Calculated properties

With HSE06, we obtain for the (001) surface of Al (P4132) (8.7 Å film) a work function of 4.13 eV. Experiment gives Al (fcc, Fm-3m) a work function of 4.41 eV ((001) face). With HISS, we obtain for the Ga2Ir(10-10) surface (P-62m, #189) (12.3 Å thick film) a work function of 4.85 eV. With r2SCAN, we obtain for the (110) surface of Ti3Se4 (C2/m) (6.7 Å film) a work function of 4.74 eV. With PBEsol, we obtain for the AsGa3NP(010) surface (Imm2, #44) (7.4 Å thick film) a work function of 4.66 eV. Calculations on the NbPtSi(001) surface (Pnma, #62) (7.4 Å thick film) with PBEsol yield a work function of 4.50 eV. Calculations on the Au8SnZn2(001) surface (C2/m, #12) (12.8 Å thick film) with HSE06 yield a work function of 4.72 eV. Calculations on the (10-10) surface of Au5In2Sb2 (P-3m1) (14.2 Å film) with r2SCAN yield a work function of 4.42 eV. With r2SCAN, we obtain for the (110) surface of Y4CN (Imma) (10.0 Å film) a work function of 2.62 eV. Calculations on the AlIrPdZr(110) surface (F-43m, #216) (6.7 Å thick film) with PBEsol yield a work function of 4.18 eV. With HISS, we obtain for the NiPdSb(110) surface (F-43m, #216) (6.2 Å thick film) a work function of 4.79 eV. Calculations on the ScTeZr(001) surface (P4/nmm, #129) (7.9 Å thick film) with PBEsol yield a work function of 2.86 eV. Calculations on the (100) surface of Mg2Si (P4/nmm) (8.3 Å film) with mBEEF (remark: doubtful) yield a work function of 3.72 eV. Calculations on the CaPt3Si(100) surface (I4mm, #107) (8.0 Å thick film) with HSE03 yield a work function of 4.05 eV. With r2SCAN+D3(BJ)+SOC, we obtain for the AlGa5Mg6(001) surface (Immm, #71) (12.8 Å thick film) a work function of 3.81 eV. Calculations on the NbRu4Ti3(110) surface (P4/mmm, #123) (4.3 Å thick film) with HSE06 yield a work function of 4.34 eV. Calculations on the CoNi(11-20) surface (P-6m2, #187) (3.7 Å thick film) with PBEsol+SOC yield a work function of 4.65 eV. With PBEsol, we obtain for the (10-10) surface of Ti2Cu3Si (P63/mmc) (12.6 Å film) a work function of 4.09 eV. With HSEsol, we obtain for the (100) surface of Ti7Nb3 (C2/m) (13.0 Å film) a work function of 3.81 eV. Calculations on the (001) surface of InSn2 (I4/mmm) (14.7 Å film) with TM (remark: doubtful: the cell isn't fully relaxed) yield a work function of 4.03 eV. Calculations on a (110) thin film of AgInPtSc (thickness ≈ 12 Å, Au substituted for the outermost Ag) with MS0 yield a work function of 4.27 eV. Calculations on the (001) surface of Zr2CuGe4 (Cmcm) (7.5 Å film) with PBEsol yield a work function of 4.25 eV. Calculations on the O2Ta(110) surface (I4_1/a, #88) (10.2 Å thick film) with SG4 yield a work function of 3.54 eV. Calculations on the AgIrScZr(110) surface (F-43m, #216) (4.7 Å thick film) with r2SCAN yield a work function of 3.70 eV. Calculations on the Mo3Ta2V(101) surface (P4/mmm, #123) (9.0 Å thick film) with HSE06 yield a work function of 3.72 eV. Calculations on the CuOSc3(110) surface (Cmcm, #63) (6.3 Å thick film) with PBEsol yield a work function of 2.86 eV. With r2SCAN, we obtain for the AuBi2Sn(100) surface (Pmmn, #59) (3.9 Å thick film) (remark: doubtful) a work function of 4.29 eV. Calculations on the AgCa5(010) surface (C2/m, #12) (7.7 Å thick film) with HSE06 yield a work function of 2.79 eV. Calculations on a neutral Se vacancy in a sheet of In2S2Se (35-atom cell) with PBEsol yield a work function of 5.28 eV. With r2SCAN, we obtain for Ti on the vanadium site in a sheet of Se5V (sublattice concentration 1/6) (remark: doubtful) a work function of 4.60 eV. Calculations on the Co2PdTi2(100) surface (P4/mbm, #127) (6.7 Å thick film) with r2SCAN+rVV10 yield a work function of 3.99 eV. Calculations on the (100) surface of Mg2Rh2Zn (P4/mbm) (12.9 Å film) with HSE06 yield a work function of 3.86 eV. Calculations on the CoP2Ru(001) surface (P2_1/m, #11) (17.3 Å thick film) with HSE06 yield a work function of 5.30 eV.